α-quartz germanium oxide, F_{O}–H_{i} complex, charge +1, spin 1/2, about C1 symmetry, nucleus: Ge with 3 O at 1.76 to 1.94 Å, part of the defect and with the most spin; HSE (remark: this charge is never the stable one; the isotropic part lacks core polarization); ⁷³Ge principal hyperfine coupling constant of smallest magnitude: -846 MHz; principal HFCC A(⁷³Ge), intermediate in magnitude: -847 MHz; principal component of A(⁷³Ge) with the largest absolute value: -897 MHz
germanium-I, point defect Cr_{Ge}, at the measured lattice, charge 0, spin 1, about Td symmetry, nucleus: Ge with 4 Ge at 2.45 Å, 7.97 Å from the atom with the most spin, mean of 12 alike; HSE (remark: may be spin-contaminated; the isotropic part lacks core polarization); ⁷³Ge principal hyperfine coupling constant of smallest magnitude: 0.86 MHz; principal HFCC A(⁷³Ge), intermediate in magnitude: 0.86 MHz; principal component of A(⁷³Ge) with the largest absolute value: 1.68 MHz